[HSE06 on r²SCAN geometries] amorphous InGaZnO4 with a low mass density of 5.24 g cm⁻³, O atom (bonded to 4 In; 3.54 Å from the defect) at an O vacancy (charge 0; the missing O was bonded to 1 In, 1 Ga and 1 Zn; nearest metals Ga at 1.5 Å, In at 1.9 Å, Zn at 3.0 Å, Zn at 3.4 Å and Zn at 3.7 Å) (remark: such values missed their lab check; a learned potential made the glass): oxygen-17 quadrupolar coupling C_Q = 2.19 MHz
[harmonic transition-state theory on RPBE//rev-vdW-DF2] *SiH3CH3 → *SiH2CH3 + *H over Cu(111) (remark: the reactant is unbound in this method, so this means little): log10(k1/s⁻¹), forward step, T = 200 °C = 12.5, log10(k1/s⁻¹), forward step, T = 300 °C = 12.6, log10(k1/s⁻¹), forward step, T = 400 °C = 12.6